First-principles data

- lithium sodium oxide (LiNaO) in P4/nmm, tetragonal: GW (G₀W₀@HSE06) calculated energy band gap 4.64 eV
- tantalum nickel boride (TaNi2B2) in I4/mmm, tetragonal, same cell size and shape as HfNi2B2: DFT (PBEsol) calculated energy band gap 0.00 eV